DFT results

V-Fe-Pt compound V2Fe3Pt3 (Pmmm), (111) facet by r2SCAN -> workfunction 4.44 eV
beta-MoB2 (R-3m), (01-15) surface by r2SCAN -> workfunction 4.42 eV
hafnium copper silicide (HfCuSi) (Pnma), (013) facet by r2SCAN -> workfunction 4.21 eV
Y-Co compound YCo3 (Cmcm), (001) facet by r2SCAN -> workfunction 2.77 eV
indium triphosphide(0001) surface (R-3m) by RPBE -> workfunction 5.09 eV
Nb-Mo-Ru compound Nb3Mo2Ru (Cmmm), (010) facet by r2SCAN -> workfunction 4.34 eV
L12 Pt3Zn(211) surface (Pm-3m) by r2SCAN -> workfunction 5.13 eV
Ta-Sn compound TaSn (Immm), (110) facet by r2SCAN -> workfunction 4.17 eV
Pt3Cd (Pm-3m), (211) surface by r2SCAN -> workfunction 4.96 eV
DyNb2Ga4 (I4/mmm), (101) surface by r2SCAN -> workfunction 4.52 eV
FeAl3Si2 (Pbcn), (010) surface, no spin by PBEsol -> workfunction 4.40 eV
tungsten gallium carbide (W2GaC) (P63/mmc), (10-10) facet by r2SCAN -> workfunction 4.17 eV
gadolinium copper antimonide (GdCuSb2) (P4/nmm), (102) facet by r2SCAN -> workfunction 4.09 eV
MnFeGa (P63/mmc), (10-11) surface by r2SCAN -> workfunction 4.15 eV
Zr2Fe3Ge (P63/mmc), (10-12) surface by r2SCAN -> workfunction 3.41 eV
Ca3Ni4Ge4 (Immm), (103) surface, no spin by r2SCAN -> workfunction 3.34 eV
strontium copper germanide (Sr3Cu4Ge4) (Immm), (013) facet by r2SCAN -> workfunction 2.48 eV
titanium bismuth telluride (Ti3BiTe) (P21/m), (001) facet by r2SCAN -> workfunction 3.74 eV
Mo2Si (I4/mcm), (101) surface by r2SCAN -> workfunction 4.28 eV
Sc5AsSe4(010) surface (Immm) by r2SCAN -> workfunction 3.12 eV
Ir-Al compound Ir3Al4 (R-3m), (11-20) facet by r2SCAN -> workfunction 4.91 eV
yttrium nitride (Y3N2) (R-3m), (01-18) facet by r²SCAN+D4 -> workfunction 2.32 eV
Ca-Mg compound Ca4Mg3 (R-3), (02-21) facet by r2SCAN -> workfunction 2.87 eV
TiW2Re (Immm), (112) surface by r2SCAN -> workfunction 4.77 eV
Zr-Rh-Cd compound ZrRh2Cd (Fm-3m), (110) facet by r2SCAN -> workfunction 4.28 eV
Sc3TlN (Pm-3m), (110) surface by r²SCAN+rVV10 -> workfunction 2.92 eV
beryllium diphosphide(114) surface (I41/amd) by r2SCAN -> workfunction 5.30 eV
yttrium rhodium germanide (YRh2Ge2) (I4/mmm), (103) facet by PBEsol -> workfunction 4.40 eV
rhodium bismuth antimonide (RhBiSb) (P21/c), (010) facet by r2SCAN -> workfunction 4.51 eV
Li-Ag-Ga compound Li2AgGa2 (R-3m), (01-12) facet by r2SCAN -> workfunction 3.29 eV
yttrium germanide (Y5Ge6) (Cmmm), (111) facet by r2SCAN -> workfunction 3.76 eV
Mn-Pt-Ga compound Mn2Pt5Ga (Pbam), (201) facet by r2SCAN -> workfunction 5.02 eV